First-principles data

optB88-vdW predicts that HgCdSTe (space group R3m) has a bulk modulus of 41 GPa.

r2SCAN gives monoclinic AmCl2 (space group P2_1/c) a bulk modulus of 23 GPa.